DFT (PBEsol) run on In3Al3AsSb5 (#6), v_Al^{0} center (next to 4 Sb), 24-atom cell finished: mean outward relaxation of the nearest neighbours around the defect = -0.316 angstrom, largest displacement of a host atom = 0.738 angstrom
DFT (PBEsol) run on rutile VO2 (P42/mnm), neutral O vacancy, 24-atom cell finished: mean outward relaxation of the nearest neighbours around the defect = 0.324 angstrom, largest displacement of a host atom = 0.383 angstrom
rVV10 run on tungsten molybdenum telluride WMo3Te8 (#44), v_Mo^{0} center (site 1 of 2), 24-atom cell finished: mean outward relaxation of the nearest neighbours around the defect = -0.053 angstrom, largest displacement of a host atom = 0.076 angstrom
DFT (r2SCAN) run on strontium gallium hydride SrGa2H2 (#164), v_Ga^{0} center, 40-atom cell finished: mean outward relaxation of the nearest neighbours around the defect = 0.431 angstrom, largest displacement of a host atom = 0.431 angstrom
DFT (PBEsol) run on Ga6PAs5 (#156), v_As^{0} center (site 3 of 5), 36-atom cell finished: mean outward relaxation of the nearest neighbours around the defect = -0.333 angstrom, largest displacement of a host atom = 0.406 angstrom
DFT (r2SCAN) run on Ge5SiN8 (#82), v_N^{0} center (next to 3 Ge), 28-atom cell finished: mean outward relaxation of the nearest neighbours around the defect = -0.100 angstrom, largest displacement of a host atom = 0.199 angstrom
DFT (PBEsol) run on Sc4Se3Te3 (P1), neutral Te vacancy (site 1 of 2), 30-atom cell finished: mean outward relaxation of the nearest neighbours around the defect = 0.033 angstrom, largest displacement of a host atom = 1.212 angstrom
DFT (PBE) run on YPbPSe (#123), P_Se^{0} center, 32-atom cell finished: mean outward relaxation of the nearest neighbours around the defect = -0.113 angstrom, largest displacement of a host atom = 0.120 angstrom
DFT (PBEsol) run on Ge2Si5 (#8), Ge_Si^{0} center (site 2 of 10), 42-atom cell finished: mean outward relaxation of the nearest neighbours around the defect = 0.040 angstrom, largest displacement of a host atom = 0.041 angstrom
DFT (PBE) run on CuPt-ordered Ga2PAs, Ga_As^{0} center, 28-atom cell finished: mean outward relaxation of the nearest neighbours around the defect = -0.012 angstrom, largest displacement of a host atom = 0.081 angstrom
DFT (PBEsol) run on stannite-type Cu2HgGeS4, v_Hg^{0} center, under +1.5% of biaxial strain in the (001) plane, 32-atom cell finished: mean outward relaxation of the nearest neighbours around the defect = -0.174 angstrom, largest displacement of a host atom = 0.183 angstrom
DFT (PBE) run on rhenium molybdenum oxide Re2MoO9 (#65), Mo_Re^{0} center, 24-atom cell finished: mean outward relaxation of the nearest neighbours around the defect = 0.015 angstrom, largest displacement of a host atom = 0.019 angstrom
DFT (r2SCAN) run on Ge2Si (#156), v_Si^{0} center (site 1 of 2), 24-atom cell finished: mean outward relaxation of the nearest neighbours around the defect = -0.103 angstrom, largest displacement of a host atom = 0.466 angstrom
DFT (r2SCAN) run on zirconium tantalum carbide Zr2TaC (#194), v_Zr^{0} center, 32-atom cell finished: mean outward relaxation of the nearest neighbours around the defect = 0.124 angstrom, largest displacement of a host atom = 0.180 angstrom
DFT (PBE) run on ScInN2 (R-3m), neutral In vacancy, 28-atom cell finished: mean outward relaxation of the nearest neighbours around the defect = 0.135 angstrom, largest displacement of a host atom = 0.135 angstrom
DFT (PBEsol) run on Mg3ZnO4 (Cmmm), neutral Mg-on-Zn antisite, under -1% of biaxial strain in the (001) plane ({110} on the underlying cubic axes), 32-atom cell finished: mean outward relaxation of the nearest neighbours around the defect = -0.025 angstrom, largest displacement of a host atom = 0.026 angstrom